DFT results

According to PBEsol on HSE06 geometries, La on Zr's site next to Nb on Zr's site in monoclinic ZrO2 [P21/c] (charge -1, spin 1/2, about C1 symmetry, nucleus: La with 7 O at 2.27 to 2.45 Å, part of the defect, 3.37 Å from the atom with the most spin) has a net spin within the atom's Voronoi cell of 0.003 electrons.

At the r2SCAN on HSE06 geometries level, a substitutional vanadium dopant in diamond (carbon) (charge -1, spin 1, about Td symmetry, nucleus: V with 12 C at 1.82 to 2.57 Å, part of the defect and with the most spin) shows a net spin within the atom's Voronoi cell of 1.608 electrons.

According to r2SCAN on HSE06 geometries, a gallium–carbon defect pair (GaAs–CAs) in gallium monoarsenide (charge 0, spin 1/2, about Cs symmetry, nucleus: Ga with 1 Ga at 2.38 Å and 3 As at 2.45 to 2.47 Å, 2.38 Å from the atom with the most spin) (remark: probably depends on the cell's size) has a net spin within the atom's Voronoi cell of -0.002 electrons.

According to HSE06, a nitrogen–carbon defect pair (NO–CO) in ordered Hf0.5Zr0.5O2 [Pc, monoclinic] (polar orthorhombic phase, Hf and Zr in alternate (001) planes, charge 0, spin 1/2, on the O site with 2 Hf and 2 Zr at a mean 2.19 Å and the O site with 2 Hf and 2 Zr at a mean 2.19 Å, about C1 symmetry, nucleus: Hf with 6 O at 2.07 to 2.22 Å and 1 C at 2.38 Å, 2.38 Å from the atom with the most spin) has a net spin within the atom's Voronoi cell of 0.058 electrons, a s-projected spin magnetization within the atom's PAW sphere of 0.002 electrons, a p contribution to the site's PAW-sphere spin magnetisation of 0.003 electrons and a d-projected spin magnetization within the atom's PAW sphere of 0.045 electrons.

At the HSE06 level, a manganese–gold defect pair (Mn_i–Au_Si) in elemental silicon (charge 0, spin 2, about Cs symmetry, nucleus: Si with 4 Si at 2.32 to 2.36 Å, 4.83 Å from the atom with the most spin) (remark: sensitive to the k-mesh) shows a net spin within the atom's Voronoi cell of 0.034 electrons, a s-projected spin magnetization within the atom's PAW sphere of 0.005 electrons, a p contribution to the site's PAW-sphere spin magnetisation of 0.013 electrons and a d-projected spin magnetization within the atom's PAW sphere of 0.001 electrons.

According to PBEsol on HSE06 geometries, an oxygen–titanium defect pair (O_i–Ti_Hf) in ferroelectric orthorhombic hafnium(IV) oxide (charge +1, spin 1/2, about C1 symmetry, nucleus: Hf with 7 O at 2.03 to 2.25 Å, 4.61 Å from the atom with the most spin) (remark: this charge is never the stable one; the electron may be partly the host's own) has a net spin within the atom's Voronoi cell of 0.002 electrons.

At the DD-PBE0 on HSE06 geometries level, Mg on Ga's site next to Mn on Ga's site in wurtzite GaN [P63mc] (charge 0, spin 3/2, about Cs symmetry, nucleus: Mn with 4 N at 1.81 to 1.94 Å, part of the defect and with the most spin) shows a net spin within the atom's Voronoi cell of 2.969 electrons.

At the HSE06 level, a vacancy–zirconium defect pair (VN–ZrAl) in aluminium nitride (charge 0, spin 1, about Cs symmetry, nucleus: Zr with 4 N at 2.10 to 2.86 Å, part of the defect and with the most spin) shows a net spin within the atom's Voronoi cell of 0.791 electrons, a s-projected spin magnetization within the atom's PAW sphere of 0.047 electrons, a p contribution to the site's PAW-sphere spin magnetisation of 0.024 electrons, a d-projected spin magnetization within the atom's PAW sphere of 0.410 electrons and a f component of the site's PAW-sphere spin magnetisation of 0.002 electrons.

According to HSE06, manganese at an interstitial site (Mn_i) in zinc-blende Si0.5Ge0.5 (an ordered alloy, charge +1, spin 2, about C3v symmetry, nucleus: Ge with 4 Si at 2.40 Å, 4.8 Å from the atom with the most spin) has a net spin within the atom's Voronoi cell of 0.002 electrons, a s-projected spin magnetization within the atom's PAW sphere of -0.003 electrons and a d-projected spin magnetization within the atom's PAW sphere of 0.001 electrons.

According to HSE06, a substitutional technetium impurity at the titanium site (TcTi) in tetragonal strontium titanium trioxide (charge 0, spin 3/2, about C1 symmetry, nucleus: Tc with 6 O at 1.97 to 2.00 Å, part of the defect and with the most spin) (remark: some of the distortion may be the host's own) has a net spin within the atom's Voronoi cell of 2.216 electrons, a s-projected spin magnetization within the atom's PAW sphere of 0.009 electrons, a p contribution to the site's PAW-sphere spin magnetisation of 0.006 electrons, a d-projected spin magnetization within the atom's PAW sphere of 2.136 electrons and a f component of the site's PAW-sphere spin magnetisation of 0.002 electrons.

According to PBEsol on HSE06 geometries, a copper–lanthanum defect pair (Cu_i–La_Al) in alpha-aluminum(III) oxide [R-3c, rhombohedral] (charge 0, spin 1/2, about C1 symmetry, nucleus: Cu with 3 O at 1.95 to 2.00 Å and 1 Al at 2.17 Å, part of the defect and with the most spin) (remark: this charge is never the stable one) has a net spin within the atom's Voronoi cell of 0.261 electrons.

According to PBEsol on HSE06 geometries, a fluorine–sulfur defect pair (F_i–S_O) in alpha-quartz silicon(IV) oxide (charge 0, spin 1/2, about C1 symmetry, nucleus: Si with 3 O at 1.60 to 1.61 Å and 1 S at 2.09 Å, 2.09 Å from the atom with the most spin) has a net spin within the atom's Voronoi cell of 0.010 electrons.

At the PBEsol on HSE06 geometries level, a substitutional mercury impurity at the silicon site (HgSi) in 4H-carborundum [P63mc, hexagonal] (4H polytype, charge +1, spin 3/2, on the hexagonal site of Si, about C3v symmetry, nucleus: Si with 4 C at 1.86 to 1.88 Å, 1.86 Å from the atom with the most spin, mean of 3 alike, the lower in isotropic coupling's size of 2 such) shows a net spin within the atom's Voronoi cell of 0.013 electrons.

At the PBEsol on HSE06 geometries level, a substitutional fluorine impurity at the oxygen site (FO) in zircon-type ZrSiO4 (charge 0, spin 1/2, about Cs symmetry, nucleus: Zr with 7 O at 2.06 to 2.28 Å and 1 F at 2.28 Å, 3.91 Å from the atom with the most spin) (remark: this charge is never the stable one) shows a net spin within the atom's Voronoi cell of 0.045 electrons.

According to PBEsol on HSE06 geometries, a vacancy–silicon defect pair (VO–SiY) in cubic yttrium sesquioxide (charge +2, spin 1/2, on the Y site with 6 O at a mean 2.28 Å, about C1 symmetry, nucleus: Y with 5 O at 2.19 to 2.46 Å, with the most spin) has a net spin within the atom's Voronoi cell of 0.217 electrons.

According to DD-PBE0 on HSE06 geometries, a sulfur–oxygen defect pair (SP–OP) in gallium monophosphide (charge +1, spin 1/2, about Cs symmetry, nucleus: P with 4 Ga at 2.36 to 2.37 Å, 9.81 Å from the atom with the most spin) (remark: this charge is never the stable one) has a net spin within the atom's Voronoi cell of 0.004 electrons.

According to DD-PBE0 on HSE06 geometries, Ru on Sn's site in rutile SnO2 [P42/mnm] (charge +1, spin 3/2, about D2h symmetry, nucleus: Ru with 6 O at 1.95 to 1.98 Å, part of the defect and with the most spin) has a net spin within the atom's Voronoi cell of 2.165 electrons.

At the PBEsol on HSE06 geometries level, a substitutional vanadium impurity at the titanium site in anatase (titanium(IV) oxide) (charge +2, spin 1/2, about C1 symmetry, nucleus: Ti with 6 O at 1.88 to 2.23 Å, 2.23 Å from the atom with the most spin) (remark: a lower, rearranged state exists) shows a net spin within the atom's Voronoi cell of -0.009 electrons.

According to PBEsol on HSE06 geometries, a phosphorus–boron defect pair (PSi–BSi) in zircon-type hafnium(IV) silicate (charge -1, spin 1/2, about C1 symmetry, nucleus: P with 4 O at 1.60 to 1.68 Å, part of the defect and with the most spin) (remark: this charge is never the stable one) has a net spin within the atom's Voronoi cell of 0.441 electrons.

According to DD-PBE0 on HSE06 geometries, O on P's site next to a vacancy of In in zinc-blende InP [F-43m] (charge -1, spin 1/2, about Cs symmetry, nucleus: P with 4 In at 2.56 to 2.58 Å, 4.06 Å from the atom with the most spin, mean of 2 alike) has a net spin within the atom's Voronoi cell of 0.044 electrons.